First-principles data

When TlCuMoSe2S2 (space group C2) is calculated with r2SCAN, the volume per atom is 27.1 Å³/atom. When Li3Cu3MgNiO8 (space group R-3m, no. 166) is calculated with r2SCAN+U, the volume per atom is 8.8 Å³/atom. We ran r2SCAN on Ta3BN (space group Cmcm, no. 63) and found that its volume per atom is 12.5 Å³/atom. We ran r2SCAN+rVV10 on Bi2SiTe5 (space group P-1, no. 2) and found that its volume per atom is 34.0 Å³/atom. We ran r2SCAN on Ta2Cr3C2 (space group I4/mmm, no. 139) and found that its volume per atom is 12.4 Å³/atom. We ran r2SCAN+U on ZrTiVO6 (space group P212121, no. 19) and found that its volume per atom is 10.5 Å³/atom. When AcMnN2 (space group I-42d) is calculated with r2SCAN, the volume per atom is 15.0 Å³/atom. We ran r2SCAN+rVV10 on Y2Mn3P4 (space group P-3m1, no. 164) and found that its volume per atom is 20.1 Å³/atom.